Computed values

| Compound | Symmetry | System | Theory | Remark | Result |
|---|---|---|---|---|---|
| 4H-SiC | - | Fe_{Si}, 4H polytype, charge +2, spin 1, on the hexagonal site of Si, about C3v symmetry, nucleus: Si with 4 C at 1.87 to 1.93 Å, 3.11 Å from the atom with the most spin, mean of 3 alike | PBEsol on HSE06 geometries | may be spin-contaminated | net spin on the atom (in its Voronoi cell) 0.014 electrons |
| orthorhombic Hf0.5Zr0.5O2 film between (001)-oriented tungsten electrodes, with 6.0 extra oxygen atoms per square nanometer | - | O atom (bonded to 2 Hf at 2.06 to 2.18 Å and 1 W at 2.09 Å; 2.0 Å from the defect's centre; 2.1 Å into the orthorhombic Hf0.5Zr0.5O2 from the electrode's outer plane that the polarization points away from) at an O vacancy (3.9 Å into the orthorhombic Hf0.5Zr0.5O2 from the electrode's outer plane that the polarization points away from) in a stack | LAK ΔSCF on r2SCAN geometries | atoms' shifts narrowly missed their lab check; one small model of the interface; the stack has a lower, rebuilt form; includes a wider rearrangement of the stack | core-level O 1s binding-energy shift (relative to the same atom without the defect) 0.41 eV |
| the reaction Ru(CH3C(CH)C(CH2)CH3)* → Ru* + CH3C(CH)C(CH2)CH3* on Ru/Si-terminated CsCl-type RuSi(110) | - | - | r2SCAN+rVV10//rev-vdW-DF2 | the same calculation in rev-vdW-DF2 missed its lab check; a much lower path may exist; an earlier saddle may be higher; only an estimate, as no saddle converged | activation barrier from the adsorbed reactant 1.77 eV |
| neutral Cl atom interacting with a neutral Tc atom in vacuum | - | lowest electronic state found, relative to the separate atoms | scalar-relativistic ωB97M-V | not checked against measurements | interaction energy (2 Å apart) -3.169 eV |
| beta-Si3N4 | P63/m | N on Si's site, in its lowest form at each charge | DFT-HSE06 | not checked against measurements | transition level above valence band (0/-1) 2.28 eV; pressure coefficient of the transition level's height above the valence band (0/-1) 49 meV/GPa; pressure coefficient of the transition level's depth below the conduction band (0/-1) -35 meV/GPa |
| CF2 on the fluorinated (111) surface of bixbyite In2O3 carrying 3.4 bridging F atoms per nm² | - | coverage 0.56 per nm², reacted: split into CF (on O) and F (on In), 1 C-F bond opened | r2SCAN+rVV10 | not checked against measurements; electrons probably enter the slab's conduction band, so it's sensitive to the cell and method; other products may be lower | reactive adsorption energy from the gas (negative if exothermic) -2.80 eV |
| amorphous Al2O3 | - | reaction Al-O + HBr → Al-Br + H-O of one molecule with one Al-O bond, at one 1.79 Å bond picked as typical, with the attacked Al bonded to 4 O, and the leaving O to 3 Al at angles of 125° and 134° to the bond | r2SCAN+rVV10 | a learned potential made the glass | calculated gap of the cell at Γ (before the molecule comes) 4.36 eV |
| the gas-phase addition MoO2F2 + SiH2Cl2 → MoO(SiH2ClO)ClF2 | - | - | transition-state theory with Eckart tunneling on r2SCAN-D4//ωB97X-D3(BJ) | not checked against measurements; may be far slower at low pressure | log10 of the rate constant in cm³ molecule⁻¹ s⁻¹ (100 °C, high-pressure limit) -21.9; log10 of the rate constant in cm³ molecule⁻¹ s⁻¹ (200 °C, high-pressure limit) -20.4; log10 of the rate constant in cm³ molecule⁻¹ s⁻¹ (300 °C, high-pressure limit) -19.5; log10 of the rate constant in cm³ molecule⁻¹ s⁻¹ (400 °C, high-pressure limit) -18.8 |
| MgO | - | F_{O}–Va_{Mg}, in its lowest form at each charge | HSEsol | the supercell may bias an open shell's anisotropy; not checked against measurements | lowest principal value of the elastic dipole (positive if it expands the crystal) (charge +1, Fermi level at the valence band top) 0.9 eV; middle principal value of the elastic dipole (positive if it expands the crystal) (charge +1, Fermi level at the valence band top) 2.7 eV; highest principal value of the elastic dipole (positive if it expands the crystal) (charge +1, Fermi level at the valence band top) 3.0 eV |
| PbZrO3 | Pbam, no. 55 | Ca_{Zr} | DD-RSH-CAM | - | transition level above valence band (0/-2) 1.04 eV; transition level below conduction band (0/-2) 3.34 eV |
| aqueous [ReO3F(H2O)2] | - | distorted octahedral, singlet | ωB97M-V/SMD//B3LYP-D4 with no outer waters | - | intrinsic atomic orbital charge on Re 2.23 e; intrinsic atomic orbital charge on the F ligand -0.60 e; mean intrinsic atomic orbital charge per oxo ligand -0.65 e; mean intrinsic atomic orbital charge per water ligand 0.16 e; intrinsic atomic orbital charge on the most positive H 0.442 e |
| gas-phase EI fragmentation pathway SF2Br + e⁻ → SFBr + F⁺ + 2e⁻ | - | - | r2SCAN-D4//ωB97X-D3(BJ) | not checked against measurements | thermochemical threshold energy at 0 K 20.01 eV |
| MoH on Si-terminated h-MoSi2(10-11) | - | - | rev-vdW-DF2 | this method missed its lab check | formation energy (against Mo(s) and H2(g)) 0.84 eV |
| gas-phase dissociative electron attachment e⁻ + Ga(NMe2) → Ga⁻ + NMe2 | - | - | B2GP-PLYP-D3(BJ)//ωB97X-D3(BJ) | not checked against measurements; an atom's spin-orbit lowering may be too small | thermochemical threshold energy at 0 K 3.03 eV |
| CaZn2Al2 | I4/mmm, no. 139 | (101) top surface, current in that plane and perpendicular to [010], single crystal with fully diffuse surfaces | r2SCAN + a Boltzmann size-effect model | not checked against measurements; its bulk resistivity comes from a calculation that missed its lab check | square-wire resistivity at 295 K (5 nm wide) 31.8 μΩ cm; square-wire resistivity at 295 K (10 nm wide) 21.0 μΩ cm; square-wire resistivity at 295 K (20 nm wide) 15.4 μΩ cm |
| a-InGaZnO (In:Ga:Zn = 2:1:1) | - | In atom (bonded to 5 O at 2.08 to 2.25 Å), defect-free, quenched sample 6 | DFT-r2SCAN | such values missed their lab check, which had only other elements; a learned potential made the glass | quadrupole coupling C_Q of ¹¹⁵In -167 MHz; field-gradient asymmetry η 0.33 |
| NbC | Fm-3m, no. 225 | hydrogen interstitial migration, at the highest saddle for diffusion in three dimensions, H next to 4 C and 3 Nb | DFT-r2SCAN | rough, from a coarse k-mesh | relaxation volume 2.7 Å³ |
| originally adsorbate-free NiSi(010) (space group setting Pnma, shortest cell edge b) after an uptake of 28.3 H atoms/nm² | - | 1.13 nm² cell | r2SCAN+rVV10 | a rebuilt layer, which a real surface needn't reach; from a provisional projection; the starting surface has a lower form | mean ICOHP of the intact back bonds to Ni before the modification (lifted surface Si bonded to 4 H of the added atoms) -2.30 eV; mean ICOHP of the intact back bonds to Ni after the modification (lifted surface Si bonded to 4 H of the added atoms) -1.72 eV |
| amorphous InGaZnO4 of low density (5.24 g/cm³) | - | In atom (bonded to 5 O at 2.01 to 2.23 Å), defect-free, quenched sample 3 | DFT-r2SCAN | such values missed their lab check, which had only other elements; a learned potential made the glass | quadrupole coupling C_Q of ¹¹⁵In -351 MHz; field-gradient asymmetry η 0.73 |
| GaAs | - | Ba_{Ga}, charge -1, Ba relaxed off the site, no free-carrier scattering | r2SCAN + T-matrix and Boltzmann transport | this method missed its lab check on dopants that give free carriers; the defect's scattering is probably a little low; rough, as an atom is too loosely held to be harmonic | lattice thermal conductivity at 300 K (1e17 defects/cm³) 42.3 W/(m K); lattice thermal conductivity at 300 K (1e18 defects/cm³) 40.7 W/(m K); lattice thermal conductivity at 300 K (1e19 defects/cm³) 31.9 W/(m K); lattice thermal conductivity at 300 K (1e20 defects/cm³) 14.6 W/(m K); lattice thermal conductivity at 300 K (1e21 defects/cm³) 4.04 W/(m K) |
| first intermediate in the aqueous cleavage of the Ta-O bond of TaO(OH)2-OTaO(OH)2 (a cluster model of Ta2O5) by HO2⁻ (keeping its O-O bond) | - | 3 further explicit waters, etchant at 1 mol/L, a path on which the metal first binds the new group; at this point: with the bond whole and a new group other than water on the metal | B3LYP-D4/C-PCM | - | Ta-O distance (bond to the leaving group) 2.144 Å |
| Si(001)-(2×1), bare except at the reaction site | - | reaction SiH3* → SiH2* + H* (decomposition of an adsorbed fragment; the group's H moves to a surface Si atom that is three or more bonds from its site, and its Si atom bonds to a surface Si atom that is two bonds from its site) at the two atoms of one dimer (Ge-SiH3 and Ge-H), 2.36 nm² cell | r2SCAN+rVV10 | a bare dimer is flat rather than buckled in some state | zero-point correction to the activation barrier -0.11 eV; zero-point correction to the reaction energy 0.01 eV |
| SbF + Br channel of gas-phase SbFBr dissociation | - | - | CCSD(T)//ωB97X-D3(BJ) | not checked against measurements | bond dissociation energy at 0 K 2.70 eV |
| Si-N bond breaking in silicon nitride (modeled by the cluster Si(NH2)2(OH)-NHSiH3) by H2O with assistance from F⁻ in aqueous solution | - | 3 further explicit waters, etchant at 1 mol/L, associative path | LC-ωPBE-D3(BJ)/SMD//B3LYP-D4 | this method missed its lab check; in ωB97M-V/SMD it lies below a neighboring minimum, so is no barrier from that side | Gibbs energy of the third transition state relative to the separated reactants (H transfer, 25 °C) 51.4 kJ/mol; Gibbs energy of the fourth transition state relative to the separated reactants (H transfer, 25 °C) 50.8 kJ/mol |